DFT results

beta-trisilicon tetranitride, B_Si–C_N center, -1 charge state, spin-1/2, at the N site with 3 Si neighbors at an average distance of 1.73 Å, near-Cs symmetry; DD-PBE0 on HSE06 geometries; summed spin population Σρ(B) 0.00 electrons; summed spin population Σρ(C) 0.74 electrons; summed spin population Σρ(N) 0.20 electrons; summed spin population Σρ(Si) 0.06 electrons